Computed values

According to PBE, Al3 In1 O8 Zn2 in Cm (-4.5% biaxial strain in (010), no Poisson relaxation) has a total energy per atom referenced to zero strain of 61.39 meV atom⁻¹ and a ⟨σ∥⟩ (tension positive) of -22.24 GPa.
According to PBEsol, ScAlB2N4 in Pm (-3% uniaxial strain along [001]) has a V/N of 8.4 Å3/atom.
According to r2SCAN, Au9 Hg1 Sn2 in C2 (under biaxial strain of +1% in the (001) plane) has an a of 9.176 Å, a cell length b of 5.272 Å, a c lattice constant of 9.811 Å, a calculated density of 16.15 g/cc, an average nearest-neighbor distance ⟨dNN⟩ of 2.871 Å and a minimum first-shell distance around Sn of 2.866 Å.
At the LAK level, cubic cesium lead bromide (under biaxial strain of +0.75% in the (001) plane) shows a theoretical bandgap of 2.42 eV.
According to PBE, Cl1 Cu1 Mg1 P1 in Pmm2 has an electronic DOS in a window of about ±0.2 eV centered on the Fermi energy of 0.259 states/eV per atom and a Fermi velocity averaged over the Fermi surface of 4.445 10⁵ m/s.
According to PBE, K2SeBr6 (potassium hexabromoselenate) in Fm-3m (under uniaxial strain of +0.5% in the [110] direction) has a total energy per atom referenced to zero strain of 0.024 meV atom⁻¹ and a tension-positive uniaxial stress of 0.069 GPa.
At the PBE level, Cd3 S5 Zn2 in R3m shows a theoretical bandgap of 1.17 eV.
According to PBE, TiSiO4 (titanium orthosilicate) in F-43m has a V/N of 20.9 Å3/atom.
According to PBEsol, gamma-triphosphorus pentanitride (at 6 GPa) has a lowest zone-centre optic mode frequency (negative when imaginary) of 265.9 cm^-1, a mean electronic dielectric constant ε∞ of 5.484 and a directionally averaged long-wavelength refractive index of 2.342.
At the PBE level, Au3 Cu1 Sn4 in Pmma (under uniaxial strain of +3% in the [001] direction) shows a theoretical bandgap of 0.00 eV.
At the PBEsol level, Be1 S2 Zn1 in R3m (under biaxial strain of +3% in the (0001) plane) shows an a of 3.714 Å, a c lattice constant of 17.48 Å, a calculated density of 3.304 g/cc, an average nearest-neighbor distance ⟨dNN⟩ of 2.171 Å, a minimum first-shell distance around Zn of 2.300 Å and a maximum distance from Zn to its first-shell neighbors of 2.312 Å.
According to SCAN, bcc silver has an electronic DOS in a window of about ±0.2 eV centered on the Fermi energy of 0.270 states/eV per atom, a Fermi velocity averaged over the Fermi surface of 14.36 10⁵ m/s, a shear modulus (VRH average) of 22.36 GPa, an isotropic Young's modulus in the Voigt–Reuss–Hill (VRH) scheme of 63.13 GPa, a second-order elastic constant C11 of 120.4 GPa and a second-order elastic constant C12 of 118.5 GPa. Experimentally, Ag (fcc, Fm-3m) has a shear modulus of 30.3 GPa and a Young's modulus of 82.7 GPa.
At the PBEsol+D3(BJ) level, Au1 Ga2 Zn2 in Ccc2 (remark: doubtful: it includes the strain energy of another functional's geometry) shows an E_form of 0.03 eV/atom.
At the RPBE level, Hf1 Ru4 Si4 Sr1 in C2/m (under biaxial strain of -1.6% in the (010) plane) shows an electronic DOS in a window of about ±0.2 eV centered on the Fermi energy of 0.473 states/eV per atom.
At the GFN1-xTB (tight binding) level, a two-dimensional structure of Mo1 Se8 W3 (in-plane strain: +2%, biaxial) shows a theoretical bandgap of 1.57 eV.
According to PBE, Al1 As2 In3 P2 in Pmm2 (under biaxial strain of +1.5% in the (001) plane) has a total energy per atom referenced to zero strain of 3.074 meV atom⁻¹ and a ⟨σ∥⟩ (tension positive) of 1.235 GPa.
At the PET-OMAD-S (machine-learned potential) level, Au3 Ir1 Pd2 in C2/m shows a K0 of 198 GPa.
At the LDA level, Bi2 Mg2 Sr1 in P-3m1 (keeping the CaMg2Bi2 lattice) shows a theoretical direct band gap of 0.614 eV.
According to SCAN, Ag1 Sb1 Se1 Te1 in P3m1 (under biaxial strain of +2% in the (0001) plane) (remark: doubtful: the gap is so narrow that the bands may be crossed or inverted) has a theoretical bandgap of 0.09 eV.
According to r²SCAN+rVV10, alpha-tin monoxide (+1.5% biaxial strain in (001), no Poisson relaxation) has a total energy per atom referenced to zero strain of 4.138 meV atom⁻¹ and a ⟨σ∥⟩ (tension positive) of 2.876 GPa.
At the rigid-ion Morse (force field) level, anatase TiO2 in I41/amd shows an energy per atom referenced to the P3121 structure of -28.13 meV atom⁻¹.
At the PBE+D3(BJ) level, Mo1 Te8 W3 in Pm (under uniaxial strain of -3.6% in the [100] direction) (remark: doubtful: the cells may differ in a second way, such as a distortion that only some of them made, so their differences needn't come from the stated change) shows an a of 6.077 Å, a cell length b of 3.510 Å, a c lattice constant of 13.73 Å, a calculated density of 9.486 g/cc, an average nearest-neighbor distance ⟨dNN⟩ of 2.734 Å and a maximum distance from Te to its first-shell neighbors of 2.798 Å.
At the PBEsol level, TaMo2CrN4 in P-6m2 shows an electronic DOS in a window of about ±0.2 eV centered on the Fermi energy of 0.464 states/eV per atom.
At the PBEsol level, C4 Hf2 Nb1 Ta1 in Pmmm shows an electronic DOS in a window of about ±0.2 eV centered on the Fermi energy of 0.397 states/eV per atom.